Task: estimate the r2SCAN result for an O atom (bonded to 1 Ga and 3 Zn; 1.97 Å from the defect) at interstitial H (charge +1; as a hydroxyl; nearest metals Zn at 2.3 Å, In at 2.5 Å, In at 2.6 Å, Ga at 2.8 Å and Zn at 3.0 Å) in amorphous InGaZnO4 (a-InGaZnO4) (remark: not checked against measurements; a learned potential made the glass; without the cell's charged background, about 0.2 eV higher per unit of positive charge; with the core hole its sign may differ).
Answer: initial-state O 1s binding-energy shift (relative to its element's mean in the defect-free film) -0.19 eV and initial-state O 1s binding-energy shift (relative to the same atom without the defect) -0.02 eV